DFT results

Within r²SCAN, Be4BP (space group I41/amd) is found to have a ΔH_f of -0.1 eV per atom. Within r²SCAN+U+V (U and V by linear response), the manganese iron fluoride Mn₂Fe₃F₁₅ (space group C2) (element: Mn) is found to have a maximum local magnetic moment (r2SCAN+U+V) of 4.09 Bohr magnetons. the potassium vanadium sulfide KVS₂ (space group R3̄m) was studied in r²SCAN (remark: the magnetic order is undecided), where its maximum local moment m_max equals 1.78 Bohr magnetons, its volume magnetization μ_0M equals 0.28 T and its energy advantage of parallel spin alignment over the best alternative arrangement equals 0.0 meV per magnetic atom. Within r²SCAN+rVV10, GeH₃AsO₆ (space group P1) is found to have a ρ of 4.24 g/cm³ and a decomposition energy ΔE_d (compound minus competing phases) of 24 meV/atom. Within r²SCAN, HfMn₂ intermetallic (space group P6₃/mmc) is found to have a net magnetic moment μ of 0.0 μB per atom. Within HSE06, vacancy-ordered double perovskite Rb2ZrCl6 (space group Fm-3m) is found to have a computed smallest direct gap of 4.90 eV. Within r²SCAN, the lithium magnesium titanium oxide Li₂MgTiO₄ (space group I4/mmm) is found to have a ΔH_f of -2.8 eV per atom. NaScPb intermetallic (space group Pnma) was studied in HSE06, where its computed bandgap energy equals 0.9 eV. rhombohedral BaTiO₃ was studied in PBE, where its ΔH_f equals -3.1 eV per atom. When BaTiO3 (P4mm) is measured, the formation enthalpy is -1659.8 kJ/mol (298 K). Within r²SCAN+U+rVV10, V₅O₄H(OH) (space group Cm) is found to have a volume of 10 Å³ per atom. the calcium vanadium oxide Ca₂VO₄ (space group Cmce) (double counting: following, kelvin: 600) was studied in PBEsol+DMFT at 600 K, paramagnetic, where its E_g (DMFT, paramagnetic) equals 0.0 eV, its mass enhancement m*/m from DFT+DMFT equals 2.4, its γ per formula unit (DMFT) equals 32.5 mJ/(mol K²), its maximum single-axis long-lived local moment of the paramagnetic phase from DMFT equals 0.7 Bohr magnetons and its largest DMFT instantaneous on-site magnetic moment (z component) equals 1.57 Bohr magnetons. Within r²SCAN, Rh8Zn5Te5 (space group I4/m) is found to have a volume of 17 Å³ per atom. pyrite-type OsS₂ was studied in r²SCAN, where its ΔH_f equals -0.5 eV per atom. Experimentally, it has a formation enthalpy of -147 kJ/mol. Within PBE, the cesium potassium telluride Cs₃KTe (space group Pm3̄m) is found to have a volume of 85 Å³ per atom. the uranium manganese carbide U₂MnC₃ (space group Immm) was studied in r²SCAN, where its ρ equals 11.80 g/cm³, its decomposition energy ΔE_d (compound minus competing phases) equals -12 meV/atom, its cohesion energy equals 6.42 eV per atom and its DOS at E_F equals 0.57 per eV per atom. Na5TlS4 (space group I-42d) was studied in r²SCAN, where its volume equals 27 Å³ per atom.